DFT results

HSE12s gives AgCo<sub>2</sub>Zr<sub>3</sub> (P4/mmm, No. 123) (remark: doubtful: the cells may be in different spin or electronic states, so their differences needn't come from the stated change) an electronic density of states near the Fermi level (within about 0.4 eV) of 0.748 states/eV per atom.
HSEsol predicts that neutral Vac<sub>Mg</sub> (site 2 of 3) in PdMg<sub>5</sub> (P4/mmm, No. 123) (24 atoms/cell) has an electronic density of states near the Fermi level (within about 0.4 eV) of 0.317 states/eV per atom.
HSE06 hybrid DFT gives neutral O<sub>i</sub> in W<sub>7</sub>Ti (P4/mmm, No. 123) (32 atoms/cell) an electronic density of states near the Fermi level (within about 0.4 eV) of 0.335 states/eV per atom.
r2SCAN meta-GGA predicts that Zr<sub>6</sub>Hf<sub>3</sub>N (Cmc2<sub>1</sub>, No. 36) has an electronic density of states near the Fermi level (within about 0.4 eV) of 0.734 states/eV per atom.
SCAN+rVV10 gives substitutional vanadium on the Mo site (next to 6 Mo and 2 Nb) in Mo<sub>8</sub>W<sub>3</sub>Nb (Cmmm, No. 65) (4.17% V-doped) (remark: doubtful) an electronic density of states near the Fermi level (within about 0.4 eV) of 0.473 states/eV per atom.
DFT (PBEsol) gives CoTi (Pnma, No. 62) an electronic density of states near the Fermi level (within about 0.4 eV) of 0.850 states/eV per atom.
r2SCAN+rVV10 predicts that Al<sub>2</sub>Tl<sub>4</sub>MgCa<sub>2</sub> (C2/m, No. 12) has an electronic density of states near the Fermi level (within about 0.4 eV) of 0.380 states/eV per atom.
DFT (PBEsol) gives Cr12AlGaGe2 (Fm-3) an electronic density of states near the Fermi level (within about 0.4 eV) of 0.695 states/eV per atom and a formation energy referenced to the Pm-3 phases of Cr<sub>6</sub>GaGe and Cr<sub>6</sub>AlGe of -1.008 meV/atom.
r2SCAN meta-GGA gives In<sub>Nb</sub> in RhNb (P4/mmm, No. 123) (6.25% In-doped) an electronic density of states near the Fermi level (within about 0.4 eV) of 0.794 states/eV per atom.
r2SCAN+D3(BJ) predicts that V<sub>2</sub>WNbS<sub>8</sub> (P3m1, No. 156) has an electronic density of states near the Fermi level (within about 0.4 eV) of 0.255 states/eV per atom, an electron spin polarization in an energy window around E<sub>F</sub> of -40.06 % and a maximum local spin moment of 0.976 Bohr magnetons.
HSE06 hybrid DFT gives a neutral Ni vacancy in Ta2Rh5Ni (Pbam) (32-atom cell) an electronic density of states near the Fermi level (within about 0.4 eV) of 0.460 states/eV per atom.
HSE06 hybrid DFT predicts that a neutral Cu vacancy (next to 8 Al and 3 Cu) in Ni2Cu4Al9 (P-3m1) (45-atom cell) has an electronic density of states near the Fermi level (within about 0.4 eV) of 0.183 states/eV per atom.